Computed values

Within ωB97X-D3(BJ), gaseous Zr(NHtBu)(OMe)3⁺ (doublet, cation of: (tert-butylamido)trimethoxozirconium) is found to have a distance between Zr and N of 2.280 angstrom, a Zr–O distance (center to ligand) of 1.898 angstrom, a smallest N–Zr–O bond angle of 102 degrees, a θ_max(N–Zr–O) of 106 degrees, an O-Zr-O bond angle (min.) of 113 degrees and a widest angle at zirconium between two Zr–O bonds of 115 degrees.